DFT results

Within r2SCAN+rVV10, Rb$_2$SnTeS$_5$ [Cmc2$_1$] is found to have an average Bader volume of Rb of 27.1 Å³, an average Bader volume of Sn of 18.9 Å³, an average Bader volume of Te of 21.3 Å³ and an average Bader volume of S of 33.6 Å³.
Li$_4$Ca$_3$Sn$_2$N$_6$ [C2/m] was studied in r2SCAN meta-GGA, where its average Bader volume of Li equals 3.1 Å³, its average Bader volume of Ca equals 13.4 Å³, its average Bader volume of Sn equals 14.9 Å³ and its average Bader volume of N equals 20.0 Å³.
C$_4$H$_6$Cl$_4$N$_2$Zr [P2$_1$/c] was studied in r2SCAN+rVV10, where its average Bader volume of Zr equals 11.4 Å³, its average Bader volume of C equals 9.8 Å³, its average Bader volume of N equals 19.2 Å³, its average Bader volume of H equals 5.8 Å³ and its average Bader volume of Cl equals 32.9 Å³.
Within r2SCAN meta-GGA, Y$_6$GaSe$_5$ [C2/m] is found to have an average Bader volume of Y of 16.3 Å³, an average Bader volume of Ga of 34.0 Å³ and an average Bader volume of Se of 32.2 Å³.